LAK on r2SCAN+rVV10 geometries run on 2H-MoTe2 (P63/mmc) with Nb on 12.5% of the Mo sites (1.6×10²¹ cm⁻³), bulk layered crystal, periodic array of neutral dopants, at the undoped r2SCAN+rVV10 lattice, no spin-orbit coupling (remark: not checked against measurements; the band is ill-defined at some k-points) finished: v_doped/v_undoped (band velocity at the Fermi surface, supercell folding corrected) = 0.91, unfolded spectral weight at the Fermi wave vector k_F = 73 %, site-projected band weight on Nb (Fermi surface) = 11 %, replaced-atom character of the undoped band at the Fermi surface = 10 %
TASK on r2SCAN geometries run on SiGe (space group F-43m) doped with 7.3×10²⁰ cm⁻³ C occupying 3.12% of the Si sublattice, ordered alloy, neutral dopants in a periodic supercell, undoped r2SCAN lattice parameters, without SOC (remark: not checked against measurements) finished: conduction band velocity normalized to the undoped band's at the level one electron per dopant would reach (corrected for the dopant array's band folding) = 0.85, conduction-band spectral weight after unfolding, at the energy one electron per impurity atom would reach = 66 %, relative C weight in conduction-band states at the one-electron-per-dopant filling level = 6.1 %, pre-doping CB weight on the replaced atom at E_F for 1 e⁻ per dopant = 1.5 %
TASK on r2SCAN geometries run on β-Ga₂O₃ (C2/m) containing W_Ga defects at 9.5×10²⁰ cm⁻³ (2.5% of all Ga sites), periodic supercell, dopant charge state q = 0, site next to 6 O, undoped r2SCAN cell parameters, SOC not included (remark: not checked against measurements) finished: conduction band velocity normalized to the undoped band's at the level one electron per dopant would reach (corrected for the dopant array's band folding) = 0.99, conduction-band spectral weight after unfolding, at the energy one electron per impurity atom would reach = 98 %, relative W weight in conduction-band states at the one-electron-per-dopant filling level = 0.6 %, pre-doping CB weight on the replaced atom at E_F for 1 e⁻ per dopant = 1.3 %
LAK on r2SCAN geometries run on SiGe (space group F-43m) doped with 8.7×10²⁰ cm⁻³ P occupying 3.7% of the Si sublattice, ordered alloy, neutral dopants in a periodic supercell, undoped r2SCAN lattice parameters, without SOC (remark: not checked against measurements) finished: v_doped/v_undoped (band velocity at the Fermi surface, supercell folding corrected) = 0.95, unfolded spectral weight at the Fermi wave vector k_F = 93 %, site-projected band weight on P (Fermi surface) = 7.0 %, replaced-atom character of the undoped band at the Fermi surface = 1.7 %
LAK on r2SCAN geometries run on InAs (F-43m) with Sn on 3.7% of the In sites (6.6×10²⁰ cm⁻³), periodic array of neutral dopants, at the undoped r2SCAN+rVV10 lattice, no spin-orbit coupling (remark: not checked against measurements; the band is ill-defined at some k-points) finished: v_doped/v_undoped (band velocity at the Fermi surface, supercell folding corrected) = 0.99, unfolded spectral weight at the Fermi wave vector k_F = 90 %, site-projected band weight on Sn (Fermi surface) = 5.0 %, replaced-atom character of the undoped band at the Fermi surface = 2.4 %
LAK on r2SCAN geometries run on C-doped Si₃Ge (P-4m2, 6.25% of Ge sites substituted, 7.5×10²⁰ cm⁻³), ordered alloy, neutral dopants in a periodic supercell, undoped r2SCAN lattice parameters, without SOC (remark: not checked against measurements) finished: conduction band velocity normalized to the undoped band's at the level one electron per dopant would reach (corrected for the dopant array's band folding) = 0.97, conduction-band spectral weight after unfolding, at the energy one electron per impurity atom would reach = 91 %, relative C weight in conduction-band states at the one-electron-per-dopant filling level = 1.8 %, pre-doping CB weight on the replaced atom at E_F for 1 e⁻ per dopant = 1.6 %
LAK on r2SCAN geometries run on InAs (F-43m) with Tl on 6.25% of the In sites (1.1×10²¹ cm⁻³), periodic array of neutral dopants, at the undoped r2SCAN+rVV10 lattice, no spin-orbit coupling (remark: not checked against measurements) finished: conduction band velocity normalized to the undoped band's at the level one electron per dopant would reach (corrected for the dopant array's band folding) = 0.99, conduction-band spectral weight after unfolding, at the energy one electron per impurity atom would reach = 81 %, relative Tl weight in conduction-band states at the one-electron-per-dopant filling level = 13 %, pre-doping CB weight on the replaced atom at E_F for 1 e⁻ per dopant = 3.3 %
DFT-r2SCAN run on InAs (space group F-43m) doped with 2.8×10²⁰ cm⁻³ Bi occupying 1.56% of the As sublattice, neutral dopants in a periodic supercell, lattice constants fixed at the undoped r2SCAN+rVV10 values, without SOC (remark: not checked against measurements) finished: conduction band velocity normalized to the undoped band's at the level one electron per dopant would reach (corrected for the dopant array's band folding) = 1, conduction-band spectral weight after unfolding, at the energy one electron per impurity atom would reach = 99 %, relative Bi weight in conduction-band states at the one-electron-per-dopant filling level = 0.4 %, pre-doping CB weight on the replaced atom at E_F for 1 e⁻ per dopant = 0.6 %
TASK on r2SCAN geometries run on Hf-substituted InGaZnO₄ (R3m, 11.1% of the Ga sublattice, 1.4×10²¹ cm⁻³), Ga/Zn layer-ordered crystal, periodic neutral dopants, pristine r2SCAN cell, no SOC (remark: not checked against measurements) finished: v_doped/v_undoped (band velocity at the Fermi surface, supercell folding corrected) = 0.99, unfolded spectral weight at the Fermi wave vector k_F = 97 %, site-projected band weight on Hf (Fermi surface) = 1.1 %, replaced-atom character of the undoped band at the Fermi surface = 2.1 %
DFT-r2SCAN run on Ge-substituted InGaZnO₄ (R3m, 25% of the Ga sublattice, 3.1×10²¹ cm⁻³), Ga/Zn layer-ordered crystal, periodic neutral dopants, pristine r2SCAN cell, no SOC (remark: not checked against measurements) finished: v_doped/v_undoped (band velocity at the Fermi surface, supercell folding corrected) = 1, unfolded spectral weight at the Fermi wave vector k_F = 93 %, site-projected band weight on Ge (Fermi surface) = 9.6 %, replaced-atom character of the undoped band at the Fermi surface = 4.3 %
LAK on r2SCAN geometries run on In-doped ZnO (P63mc, 2.78% of Zn sites substituted, 1.2×10²¹ cm⁻³), neutral dopants on a regular lattice, r2SCAN cell of the dopant-free crystal, SOC off (remark: not checked against measurements) finished: v_doped/v_undoped (band velocity at the Fermi surface, supercell folding corrected) = 0.98, unfolded spectral weight at the Fermi wave vector k_F = 92 %, site-projected band weight on In (Fermi surface) = 8.7 %, replaced-atom character of the undoped band at the Fermi surface = 1.2 %
DFT-r2SCAN run on SiGe:C (F-43m, [C] = 1.5×10²¹ cm⁻³, 6.25% of the Si sublattice), ordered alloy, neutral dopants in a periodic supercell, undoped r2SCAN lattice parameters, without SOC (remark: not checked against measurements) finished: conduction band velocity normalized to the undoped band's at the level one electron per dopant would reach (corrected for the dopant array's band folding) = 0.91, conduction-band spectral weight after unfolding, at the energy one electron per impurity atom would reach = 76 %, relative C weight in conduction-band states at the one-electron-per-dopant filling level = 6.4 %, pre-doping CB weight on the replaced atom at E_F for 1 e⁻ per dopant = 3.0 %
HSE06 on r2SCAN+rVV10 geometries run on 2H-MoSe2 (P63/mmc) with Nb on 12.5% of the Mo sites (2.0×10²¹ cm⁻³), bulk layered crystal, periodic array of neutral dopants, at the undoped r2SCAN+rVV10 lattice, no spin-orbit coupling (remark: not checked against measurements) finished: v_doped/v_undoped (band velocity at the Fermi surface, supercell folding corrected) = 1.05, unfolded spectral weight at the Fermi wave vector k_F = 90 %, site-projected band weight on Nb (Fermi surface) = 7.3 %, replaced-atom character of the undoped band at the Fermi surface = 9.2 %
LAK on r2SCAN geometries run on Ca-doped ZnO (P63mc, 6.25% of Zn sites substituted, 2.6×10²¹ cm⁻³), neutral dopants on a regular lattice, r2SCAN cell of the dopant-free crystal, SOC off (remark: not checked against measurements) finished: conduction band velocity normalized to the undoped band's at the level one electron per dopant would reach (corrected for the dopant array's band folding) = 1.01, conduction-band spectral weight after unfolding, at the energy one electron per impurity atom would reach = 93 %, relative Ca weight in conduction-band states at the one-electron-per-dopant filling level = 0.8 %, pre-doping CB weight on the replaced atom at E_F for 1 e⁻ per dopant = 2.7 %
HSE06 on r2SCAN geometries run on InAs:Sn (F-43m, [Sn] = 1.1×10²¹ cm⁻³, 6.25% of the In sublattice), neutral dopants in a periodic supercell, lattice constants fixed at the undoped r2SCAN+rVV10 values, without SOC (remark: not checked against measurements) finished: v_doped/v_undoped (band velocity at the Fermi surface, supercell folding corrected) = 0.98, unfolded spectral weight at the Fermi wave vector k_F = 72 %, site-projected band weight on Sn (Fermi surface) = 13 %, replaced-atom character of the undoped band at the Fermi surface = 3.3 %
LAK on r2SCAN geometries run on Si-doped InGaZnO₄ (R3m, 6.25% of Zn sites, 7.7×10²⁰ cm⁻³), crystalline, Ga and Zn in distinct layers, ordered neutral dopants, lattice constants fixed at pristine r2SCAN values, dopant site symmetry m, SOC neglected (remark: not checked against measurements) finished: v_doped/v_undoped (band velocity at the Fermi surface, supercell folding corrected) = 1, unfolded spectral weight at the Fermi wave vector k_F = 98 %, site-projected band weight on Si (Fermi surface) = 0.3 %, replaced-atom character of the undoped band at the Fermi surface = 0.5 %